formula	space group	system	method	result
AgCuHgGeTe4	I-4	neutral Ag vacancy, 32-atom cell	r²SCAN	mean outward displacement of first-shell atoms from the defect site -0.194 Å; largest displacement of a host atom 0.213 Å
NiAg2Al3	P-6m2	-	r²SCAN	N(E) within ~0.4 eV of E$_F$ 0.296 states/eV per atom
wurtzite-stannite CZGS	-	point defect Pb_Cu, site fraction 1/8	r²SCAN	lattice constant a 7.457 Å; b 6.646 Å; c-axis lattice parameter 6.292 Å; avg. dopant–NN distance (4 neighbors) 2.768 Å; relative change in volume per atom 5.144 %
rhombohedral Hf$_2$Se$_3$	R$\bar{3}$, rhombohedral	neutral H interstitial, 30-atom supercell	r²SCAN	largest displacement of a host atom 0.287 Å